{"formula": "Zr2Ti4MoN7", "sg": "P-1", "xc": "r2SCAN+D3(BJ)", "density of states within about 0.4 eV of the Fermi level [states/eV per atom]": 0.427}
{"formula": "NiPt3(110) slab", "sg": "Pmmm, orthorhombic", "case": "d_slab = 4.4 Å", "xc": "r2SCAN meta-GGA", "remark": "doubtful", "spin polarisation near the Fermi level [%]": -28.91}
{"formula": "Au15Ca12Ga", "sg": "R-3, rhombohedral", "xc": "HSE03", "density of states within about 0.4 eV of the Fermi level [states/eV per atom]": 0.393}
{"formula": "LaMg2Zn2", "case": "thin film exposing the (100) face, about 9 Å thick, orientation given in the ordered crystal's axes, with scandium in place of the outermost lanthanum", "xc": "HISS", "density of states within about 0.2 eV of the Fermi level [states/eV per atom]": 0.508}
{"formula": "BrF2Rb", "sg": "R-3m, rhombohedral", "xc": "GW (G₀W₀@PBE)", "calculated smallest direct gap [eV]": 7.064}
{"formula": "magnesium orthovanadate", "sg": "R-3m, rhombohedral", "xc": "HSE06 hybrid DFT", "onset of strong absorption (10 per μm) [eV]": 5.131, "reflectance at 589 nm [%]": 10.88, "refractive index at 589 nm": 1.984, "extinction coefficient at 589 nm": 0.000, "refractive index at 193 nm": 2.113, "extinction coefficient at 193 nm": 0.813}
{"formula": "CuTaZn2", "case": "thin film exposing the (110) face, film thickness ~8 Å", "xc": "HSE06 hybrid DFT", "work function [eV]": 4.3}
{"formula": "HfSe5TaTeZr", "sg": "Cm, monoclinic", "xc": "r2SCAN+D3(BJ)", "volume [Å³/atom]": 25}
{"formula": "iridium monoboride(100) slab", "sg": "Cmcm, orthorhombic", "case": "d_slab = 8.1 Å", "xc": "r2SCAN meta-GGA", "surface energy [J/m2]": 2.6}
{"formula": "wolframite-type nickel molybdate", "sg": "P2/c, monoclinic", "case": "substitutional Cr on the Ni site, sublattice concentration 1/4", "xc": "DFT (PBEsol)", "remark": "not the ground state", "net spin moment of the cell [μB]": 8, "largest spin moment on one atom [μB]": 2.325}
{"formula": "Al3Ni2Ru3Ti2", "sg": "P4mm, tetragonal", "case": "neutral Ti vacancy (next to 1 Al, 8 Ru and 5 Ti), 40-atom cell, chemical potentials of the pure elements", "xc": "MACE-MPA-0 (machine-learned potential)", "formation energy [eV]": 3.4}
{"formula": "Mo4S10Ta", "sg": "Cm, monoclinic", "case": "nanosheet, layer count 2", "xc": "rev-vdW-DF2", "density of states within about 0.2 eV of the Fermi level [states/eV per atom]": 0.234}